Computed values

NaCo(SO4)F·2H2O [P21/m] by r2SCAN+U => root-mean-square displacement of Na along one axis at 298 K 0.158 Å, root-mean-square displacement of Co along one axis at 298 K 0.095 Å, root-mean-square displacement of H along one axis at 298 K 0.177 Å, root-mean-square displacement of S along one axis at 298 K 0.097 Å, root-mean-square displacement of O along one axis at 298 K 0.132 Å, root-mean-square displacement of F along one axis at 298 K 0.119 Å
Ba3Sc2Ge4O14 [C2] by r²SCAN (remark: signs depend on the cell's orientation) => purely electronic Pockels coefficient r63 -0.42 pm/V, purely electronic Pockels coefficient r52 -0.40 pm/V, purely electronic Pockels coefficient r22 -0.57 pm/V, purely electronic Pockels coefficient r12 0.27 pm/V, purely electronic Pockels coefficient r43 0.11 pm/V, purely electronic Pockels coefficient r32 0.10 pm/V